Computed values

| Formula | Case | Functional | Remark | Average bond length in cation layer 7 from the positive polar surface [Å] | Average bond length in cation layer 8 from the positive polar surface [Å] |
|---|---|---|---|---|---|
| unsupported (011) nanosheet comprising 8 cationic layers of orthorhombic Pca21-HfO2 | polar axis along c, under -1.5% biaxial strain, 1 OH⁻ adsorbed on the positive surface and 1 H⁺ on the negative surface per 36 Å² cell | r²SCAN+rVV10 | not checked against measurements | 2.127 | 2.074 |